DFT results

With GGA-PBEsol, we obtain for wurtzite Ga₀.₇₅Sc₀.₂₅N doped with 12.5% La on the cation sites (stress-free, one quasi-random Ga30Sc12La6N48 cell) (remark: not checked against measurements) a c-axis longitudinal speed of sound under open-circuit conditions of 6.31 km s⁻¹. With r2SCAN meta-GGA, we obtain for wurtzite AlN co-doped with Mg (25% of cation sites) and Hf (25% of cation sites) (stress-free, one quasi-random Al24Mg12Hf12N48 cell) a c-axis longitudinal speed of sound under open-circuit conditions of 6.62 km s⁻¹. Calculations on wurtzite ZnO doped with 16.7% Mg on the cation sites ((0001) film at 0% biaxial strain, one quasi-random Zn40Mg8O48 cell) with DFT-LDA (remark: not checked against measurements) yield a c-axis longitudinal speed of sound under open-circuit conditions of 6.72 km s⁻¹. With DFT-LDA, we obtain for wurtzite Al₀.₆₇Sc₀.₃₃N co-doped with Ca (8.33% of cation sites) and Hf (8.33% of cation sites) (stress-free, one quasi-random Al24Sc16Hf4Ca4N48 cell) a c-axis longitudinal speed of sound under open-circuit conditions of 7.06 km s⁻¹. Calculations on wurtzite-structure AlN with an overall cation-site Sc fraction of 33.3% and the dopants placed only in every other basal plane (stress-free, Al32Sc16N48 cell) with r2SCAN meta-GGA yield a c-axis longitudinal speed of sound under open-circuit conditions of 9.09 km s⁻¹. With r2SCAN meta-GGA, we obtain for wurtzite GaN doped with 50% Lu on the cation sites (stress-free, one quasi-random Ga24Lu24N48 cell) (remark: not checked against measurements) a c-axis longitudinal speed of sound under open-circuit conditions of 5.02 km s⁻¹. With DFT-LDA, we obtain for wurtzite AlN doped with 8.33% Lu on the cation sites (stress-free, one quasi-random Al44Lu4N48 cell) a c-axis longitudinal speed of sound under open-circuit conditions of 9.21 km s⁻¹. With GGA-PBEsol, we obtain for wurtzite GaN co-doped with Ca (12.5% of cation sites) and Si (12.5% of cation sites) (stress-free, one quasi-random Ga36Ca6Si6N48 cell) (remark: not checked against measurements) a c-axis longitudinal speed of sound under open-circuit conditions of 7.64 km s⁻¹. With r2SCAN meta-GGA, we obtain for wurtzite Al₀.₇₅Sc₀.₂₅N doped with 8.33% Ga on the cation sites ((0001) film at +3% biaxial strain, one quasi-random Al32Sc12Ga4N48 cell) (remark: not checked against measurements) a c-axis longitudinal speed of sound under open-circuit conditions of 8.59 km s⁻¹. Calculations on wurtzite GaN doped with 16.7% Sc on the cation sites ((0001) film at -1% biaxial strain, one quasi-random Ga40Sc8N48 cell) with r²SCAN+rVV10 (remark: not checked against measurements) yield a c-axis longitudinal speed of sound under open-circuit conditions of 7.77 km s⁻¹. Calculations on wurtzite GaN co-doped with Zn (6.25% of cation sites) and Mo (2.08% of cation sites) (stress-free, one quasi-random Ga44Zn3MoN48 cell) with HSE06 hybrid DFT (remark: not checked against measurements) yield a c-axis longitudinal speed of sound under open-circuit conditions of 7.85 km s⁻¹. Calculations on wurtzite AlN with Ca on 8.33% of the cation sites and O on 8.33% of the anion sites (stress-free, one quasi-random Al44Ca4N44O4 cell) with HSE06 hybrid DFT yield a c-axis longitudinal speed of sound under open-circuit conditions of 10.35 km s⁻¹. Calculations on wurtzite ZnO with Mg on 66.7% of the cation sites (stress-free, one quasi-random Mg32Zn16O48 cell) with DFT-LDA (remark: not checked against measurements) yield a c-axis longitudinal speed of sound under open-circuit conditions of 7.30 km s⁻¹. With r²SCAN+rVV10, we obtain for wurtzite ZnO doped with 50% Be on the cation sites (stress-free, one quasi-random Zn24Be24O48 cell) (remark: not checked against measurements) a c-axis longitudinal speed of sound under open-circuit conditions of 7.67 km s⁻¹. With r2SCAN meta-GGA, we obtain for wurtzite AlN doped with 41.7% Sc on the cation sites ((0001) film at 0% biaxial strain, one quasi-random Al28Sc20N48 cell) (remark: not checked against measurements) a c-axis longitudinal speed of sound under open-circuit conditions of 8.32 km s⁻¹. With HSE06 hybrid DFT, we obtain for wurtzite Al₀.₇₅Sc₀.₂₅N doped with 16.7% Gd on the cation sites (stress-free, one quasi-random Al28Sc12Gd8N48 cell) a c-axis longitudinal speed of sound under open-circuit conditions of 7.39 km s⁻¹.